With r2SCAN ΔSCF on r2SCAN+rVV10 geometries, we obtain for a surface O atom (bonded to H and 2 Zn; accepting an H bond from O; 0.1 Å above the adsorbate-free surface's top heavy atom; one of 2 alike) beside intact adsorbed Hf(NMe2)4 on hydroxylated (0001) surface of wurtzite ZnO with 5.6 bridging OH groups per nm² (coverage 0.92 per nm²) (remark: its lab check passed, but had no case like this; the slab has an unscreened polarization field; a bond of the surface opens) a screening component of the substrate-referenced oxygen 1s binding-energy shift of 0.91 eV.